{"formula": "Bi2Te3-type indium(III) telluride", "case": "point defect Mg_In, 1 in 14", "xc": "r²SCAN+D3(BJ)", "density of states N(E) averaged over approximately E_F ± 0.4 eV [states/eV per atom]": 0.320}